| Formula | System | Method | Remark | Reacting Al-S distance at the transition state [Å] | Reacting Al-Cl distance at the transition state [Å] | Reacting Cl-W distance at the transition state [Å] |
|---|---|---|---|---|---|---|
| clean W(110) | reaction [S]* + AlCl3 → Cl* + [S]AlCl2* at a full inhibitor layer of butanethiol (bound by BuSH → C4H9* + S* + ½ H2; 2.7 per nm²), surface cell area 1.48 nm² | r2SCAN+rVV10 | an unconfirmed saddle | 2.30 | 2.53 | 2.56 |